Simulation summary

compound & space group & case & method & remark & energy of the lowest plasmon for the best-conducting or the mean polarisation [eV] \\
\hline
intermetallic YCu2Al & No. 225 & - & r2SCAN, for the best-conducting or the mean polarisation & above a zero of ε1 at 2.07 eV that is too damped to count & 13.93 \\
Sb5Te4 & C2/m & wavelength: 633, thickness: 10 & PBEsol, for the best-conducting or the mean polarisation & above a zero of ε1 at 1.34 eV that is too damped to count & 16.23 \\
Sn5Sb4Te3 & No. 164 & - & r2SCAN+rVV10, for the best-conducting or the mean polarisation & above a zero of ε1 at 5.57 eV that is too damped to count & 15.50 \\
C40 VSi2 & - & - & r2SCAN, for the best-conducting or the mean polarisation & above a zero of ε1 at 0.70 eV that is too damped to count & 21.25 \\
Heusler Au2ZrIn & Fm-3m & - & r2SCAN, for the best-conducting or the mean polarisation & - & 12.46 \\
MgIrCuSn & F-43m & wavelength: 740, thickness: 10 & r2SCAN+rVV10, for the best-conducting or the mean polarisation & - & 17.86 \\
PtInTe (platinum indium telluride) & No. 216 & wavelength: 633, thickness: 10 & PBEsol, for the best-conducting or the mean polarisation & - & 1.00 \\
BiSb (bismuth antimonide) & No. 225 & wavelength: 532, thickness: 10 & PBEsol, for the best-conducting or the mean polarisation & - & 4.81 \\
Li2Pt2Sn & P3m1 & - & r2SCAN, for the best-conducting or the mean polarisation & above a zero of ε1 at 0.93 eV that is too damped to count & 12.06 \\
C14 ZrAl2 & No. 194 & - & r2SCAN, for the best-conducting or the mean polarisation & - & 16.62 \\
LuRh3 & Pm-3m & - & r2SCAN, for the best-conducting or the mean polarisation & - & 3.18 \\
HfMo2 & P63/mmc & - & r2SCAN, for the best-conducting or the mean polarisation & - & 22.55 \\
KPtB (potassium platinum boride) & No. 64 & - & r2SCAN, for the best-conducting or the mean polarisation & above a zero of ε1 at 0.97 eV that is too damped to count & 6.27 \\
intermetallic Ca3Pt & No. 63 & - & r2SCAN, for the best-conducting or the mean polarisation & - & 9.70 \\
Ba2PdTe4 (barium palladium telluride) & No. 71 & - & r2SCAN+rVV10, for the best-conducting or the mean polarisation & - & 2.33 \\
CaGaAl & Pnma & - & r2SCAN, for the best-conducting or the mean polarisation & - & 13.20 \\